First-principles data

Q: What does MACE-MPA-0 (machine-learned potential) give for Sc₂FeGa₄Ge₂ (I4/mmm)?
A: The C44 is 35.40 GPa, the Poisson's ratio (Hill) is 0.290, the longitudinal sound velocity vl (polycrystalline) is 4.921 km/s, the transverse acoustic velocity vT in polycrystalline form is 2.675 km/s and the ΘD (elastic) is 342.4 K.

Q: What does r²SCAN give for NaAu₃MnTe₄ (P4̄3m) (with the lattice vectors of NaAu₃TiTe₄)?
A: The spin polarisation of the electronic states near the Fermi level is 15.28 % and the largest local magnetic moment (spin contribution) is 4.019 μB.

Task: estimate the r²SCAN+SOC result for Rh8AgAu (P2/m).
Answer: E_f 0.08 eV atom⁻¹

Task: estimate the r²SCAN result for CdAl4SbAs3Se (Pm).
Answer: calculated smallest valence-to-conduction band gap at the same k-point 1.288 eV